Computed values

## V_S–H complex near the a-HfO2/1L-WS2 interface, 1L-WS2 side of interface 1, defect-interface separation 1.5 Å
HISS results
remark: one site in one model; one charge is only metastable; the passivant doesn't stay bonded at the defect; its depth differs with its charge; the same calculation in HSE06 missed its lab check
(-1/-2) charge transition level above the VBM of monolayer WS2: 2.44 eV